DFT-PBEsol gives KLaSn₂O₆ (P4/mmm, No. 123) (biaxial ε_∥ = -0.8%, (100) plane) an E_strain of 2.061 meV atom⁻¹ and a mean biaxial stress (tension positive) of -2.849 GPa.
DFT-PBE gives Ag₂PtNi (P3m1, No. 156) a ΔH_f of 0.08 eV/atom.
PBE+D3(BJ) predicts that PbHgO2 (Pmma) (on the lattice of PbCdO2) has a DOS near E_F (about ±0.2 eV) of 0.209 states/eV per atom.
MACE-MPA-0+D3(BJ) (machine-learned potential) gives MgScGaO₄ (R3m, No. 160) a mean atomic volume of 11.4 Å^3/atom.
BLYP gives Co₅Ag₆Cu (P3m1, No. 156) (remark: doubtful: it includes the strain energy of another functional's geometry) a ΔH_f of 0.30 eV/atom.
DFT-PBEsol predicts that KLaZrO4 (P4/nmm) has an elastic constant C33 of 125.9 GPa, an elastic constant C44 of 36.59 GPa, a Hill-averaged Poisson ratio of 0.302, an aggregate compressional wave velocity V_P of 5.387 km/s, a polycrystalline transverse sound velocity of 2.869 km/s and a Debye temperature from elastic wave velocities of 381.5 K.
DFT-PBE gives GaAlN₂ (P3m1, No. 156) (P3m1 chemical order, 33% hetero-pairs) a theoretical band gap of 2.80 eV.
DFT-PBEsol gives Sc₂AlN₃ (P-3m1, No. 164) (under 3 GPa pressure) (remark: without LO-TO splitting) a highest phonon wavenumber at q = 0 (without LO–TO splitting) of 708 1/cm.
SevenNet-l3i5 (machine-learned potential) predicts that Ga₄P₂AsSb (Pmm2, No. 25) has a Debye temperature from elastic wave velocities of 294.9 K.
MACE-MPA-0 (machine-learned potential) gives NbTa (Pm-3m, No. 221) a bulk elastic modulus of 174 GPa.
DFT-PBE gives indium gallium zinc oxide (InGaZnO₄) (R3m, No. 160) (biaxial ε_∥ = +0.75%, (0001) plane) a unit-cell parameter a of 3.381 angstrom, a cell length c of 25.92 angstrom, a mass density of 6.092 g/cm³, an average nearest-neighbor distance ⟨d_NN⟩ of 2.012 angstrom, a minimum distance from In to its nearest neighbors of 2.222 angstrom and a distance from In to its farthest first-shell neighbor of 2.228 angstrom. Experimentally, InGaZnO4 (R-3m) has a density of 6.1 g/cm³ (single crystal, epitaxial film, X-ray reflectivity).
vdW-DF-cx predicts that RuCo5Ni (Cm) (+2.4% uniaxial strain along [010]) has a theoretical band gap of 0.00 eV.